First-principles data

With ωB97M-V/C-PCM//B3LYP-D4, we obtain for the aqueous cleavage of the Si-O bond of Si(OH)2F-OSiH3 (a cluster model of SiO2) by HF2⁻ (2 further explicit waters, etchant at 1 mol/L, associative path) (remark: this method missed its lab check; no saddle was found, so a constrained structure stands in for it) a Gibbs free energy of TS3 (Si-O bond cleavage) relative to the separated reactants at 25 °C of 29.3 kJ/mol.
Calculations on aqueous Ge–Ge bond scission in the Ge model cluster Ge(GeH3)(OH)2–GeH3 by HF (6 additional explicit water molecules, 1 M etchant, associative mechanism) with LC-ωPBE-D3(BJ)/SMD//B3LYP-D4 (remark: this method missed its lab check; in ωB97M-V/SMD it lies below a neighboring minimum, so is no barrier from that side) yield a ΔG(TS3, H transfer) vs. separated reactants at 25 °C of 128.3 kJ/mol.